We ran r²SCAN on La2Ti2Si2O11 in P21/c and found that its shear modulus is 44 GPa and its Young's modulus is 117 GPa.